DD-PBE0 on HSE06 geometries gives the Si–Al complex (Si(Hf)–Al(Hf)) in ferroelectric orthorhombic HfO2 (charge 0, spin 1/2, about C1 symmetry, nucleus: Hf with 7 O at 2.05 to 2.41 Å, 2.41 Å from the atom with the most spin) (remark: a lower, rearranged state exists; the electron may be partly the host's own; the isotropic part lacks core polarization) an isotropic hyperfine coupling constant of ¹⁷⁷Hf of -9.13 MHz and a ¹⁷⁷Hf anisotropic hyperfine parameter b (A∥ = a + 2b) of -0.47 MHz.